First-principles data

[PBE0-D3(BJ)//ωB97X-D3(BJ)] gas-phase electron-impact dissociative ionization e + GeH(OH)3 → GeH(OH)2⁺ + OH + 2e (remark: not checked against measurements): thermochemical threshold energy at 0 K = 11.83 eV
[ωB97M-V//ωB97X-D3(BJ)] gaseous HfEt(NMe2)2⁺, rearranged, cation of: bis(dimethylamido)(ethyl)hafnium: ground-state spin multiplicity = 1
[CCSD(T)//ωB97X-D3(BJ)] gas-phase dissociative electron attachment e⁻ + SnMe2I2 → SnMe2I + I⁻ (remark: not checked against measurements): thermochemical threshold energy at 0 K = -0.15 eV
[r2SCAN+rVV10] wurtzite Al0.67Sc0.33N with La on 16.7% of the cation sites, (0001) film at -3% biaxial strain, one quasi-random Al24Sc16La8N48 cell, uniform polarization reversal through the layered hexagonal structure: volume per cation site (at the transition state) = 24.86 Å³, c/a ratio (at the transition state) = 1.577, calculated band gap (at the transition state) = 2.16 eV
[optB88-vdW//rev-vdW-DF2] hfac ligand loss on Ru(0001) (AlH2(hfac)* → AlH2* + hfac*), hfac: hexafluoroacetylacetonate (remark: this method puts whole depositions too far uphill): reaction energy (each species adsorbed separately) = 1.00 eV
[r2SCAN] InGaZnO4 (amorphous), O atom (neighbours Zn at 2.09 Å (which has 5 O), In at 2.14 Å (5 O), In at 2.15 Å (4 O), In at 2.15 Å (5 O); 2.48 Å from the defect) at an O vacancy holding two H (charge 0; as two H on metals; the missing O was bonded to 3 In and 1 Zn; nearest metals Zn at 1.9 Å, In at 2.2 Å, In at 2.2 Å, In at 2.3 Å and Zn at 3.0 Å) (remark: not checked against measurements; a learned potential made the glass; with the core hole its sign may differ): initial-state O 1s binding-energy shift (relative to its element's mean in the defect-free film) = 0.38 eV, initial-state O 1s binding-energy shift (relative to the same atom without the defect) = 0.29 eV
[r2SCAN on r2SCAN+rVV10 geometries] free-standing HfO2 slab (parent phase: polar orthorhombic Pca21, orientation: (001), cation layers: 6), polar axis c, 1×2 cell, with 2 × (OH⁻ added on the positive face and H⁺ added on the negative face), doped with 2 La for Hf and 1 O vacancy per 52 Å² cell, dopants in the outermost cation layer at the polarization's negative face (remark: not checked against measurements; includes a lasting rearrangement of the host; sensitive to the arrangement of H): change on doping in the vacuum-level step (polarization's positive face minus polarization's negative face) = 0.43 eV
[transition-state theory on r2SCAN+rVV10] a-Si3N4 with an areal density of 4.3 per nm² for NH2 and 4.3 per nm² for NH, MoO2Cl2 adsorbed on a full inhibitor layer of benzotriazole (bound by benzotriazole + NH2* → C6H4N3* + NH3; 3.4 per nm²), 1.16 nm² cell (remark: not checked against measurements; one patch of a glass that a learned potential made; the slab has a lower form; with estimated vibrations): Arrhenius activation energy of molecular desorption (400 °C) = 0.81 eV, log10 of the prefactor of molecular desorption in s⁻¹ (400 °C) = 17.7, log10 of the rate constant of molecular desorption in s⁻¹ (250 °C) = 9.9, log10 of the rate constant of molecular desorption in s⁻¹ (400 °C) = 11.7, log10 of the rate constant of molecular desorption in s⁻¹ (550 °C) = 12.7